GeSiS₃(100) [P2₁/c] by r²SCAN+rVV10 → EA (semi-local DFT) 3.76 eV, semilocal IP 6.08 eV